Computed values

orthorhombic GeSiO4 (Cmmm, no. 65), lattice fixed to that of SnSiO4
functional: HSE
bulk modulus: 124 GPa

tetragonal Fe5Mn3 (I4/mmm, no. 139)
functional: MACE-MPA-0 (machine-learned potential)
bulk modulus: 107 GPa

tetragonal Ca3GeSe4 (P4/mmm, no. 123)
functional: MACE-MPA-0 (machine-learned potential)
bulk modulus: 51 GPa

orthorhombic Hf2ZrVN4 (Pmmm, no. 47)
functional: MACE-MPA-0 (machine-learned potential)
bulk modulus: 250 GPa

rhombohedral TaHf2C2 (R-3m, no. 166)
functional: MACE-MPA-0 (machine-learned potential)
bulk modulus: 194 GPa

rhombohedral Ga2Al5P7 (R3m, no. 160)
functional: GGA-PBEsol
bulk modulus: 86 GPa

cubic Sc2RuAu (Fm-3m, no. 225)
functional: GGA-PBEsol
bulk modulus: 140 GPa

Ti3V3MoNi (R-3)
functional: GGA-PBEsol
bulk modulus: 172 GPa

cubic Sc3InO (Pm-3m, no. 221)
functional: SevenNet-0 (machine-learned potential)
bulk modulus: 96 GPa

monoclinic Sc6ZrTiO2 (Cm, no. 8), lattice fixed to that of Sc6HfZrO2
functional: MACE-MPA-0 (machine-learned potential)
bulk modulus: 83 GPa

Ta2Co2Ag (P4/mbm)
functional: GGA-PBEsol
bulk modulus: 215 GPa

Ti2FeCo9 (P4/mmm)
functional: r²SCAN
remark: doubtful
bulk modulus: 198 GPa